DFT results

We ran r2SCAN+rVV10 on PdGeO3 in Pmma and found that its calculated VBM–CBM gap is 1.2 eV. When KLiSO4 in R3 is calculated with HSE06, the calculated VBM–CBM gap is 7.1 eV. When Ba2SrWO6 in R-3 is calculated with r2SCAN+rVV10, the calculated VBM–CBM gap is 3.5 eV. When NaAuCl2 in I4/mcm is calculated with r2SCAN, the calculated VBM–CBM gap is 2.4 eV. When TiTa2V6 in I4_1/amd is calculated with PBE, the calculated VBM–CBM gap is 0.0 eV. We ran r2SCAN+U on CrO2 (chromium dioxide) in Cmcm and found that its calculated VBM–CBM gap is 0.2 eV. When Nb3TeSe2Cl3 in Cm is calculated with r2SCAN+rVV10, the calculated VBM–CBM gap is 1.1 eV. We ran r2SCAN+U on MnO(OH) in Pmn21 and found that its calculated VBM–CBM gap is 1.7 eV.